DFT results

Cr2F7 [C2/c] was studied in r2SCAN+U, where its CBM spin splitting equals 0.00 eV.
CoMnS2 [I-42d] was studied in r2SCAN+rVV10, where its CBM spin splitting equals 0.56 eV.
Within r2SCAN+U, Fe2B2O5 [P-1] is found to have a CBM spin splitting of 0.00 eV.
K2CrF6 [I4/mmm] was studied in r2SCAN+rVV10, where its CBM spin splitting equals 1.34 eV.